1. SrPtP2O7 (space group Imma): r²SCAN Pugh ratio (K/G) 2.20, longitudinal sound velocity vL 4.80 km s⁻¹, shear wave velocity 2.55 km s⁻¹, vm 2.85 km s⁻¹, θD 355 K, κph,min 0.96 W m⁻¹ K⁻¹